Simulation summary

ordered ReS0.5Se1.5 in P-1, no. 2, 2D slab, 1 ML by r2SCAN+D3(BJ) → cleavage energy 0.42 J/m²